First-principles data

According to r2SCAN+rVV10, Tl₃SmY₂Se₆ (C2/m) (remark: 4f levels left out) has a calculated direct gap E_g^dir of 1.95 eV, a calculated SOC-corrected band gap of 1.39 eV and a calculated direct gap E_g,dir with spin-orbit coupling included of 1.75 eV.
At the r2SCAN+rVV10 level, Y₃BiS₆ (R3̄) shows a calculated direct gap E_g^dir of 2.55 eV and a calculated SOC-corrected band gap of 1.75 eV.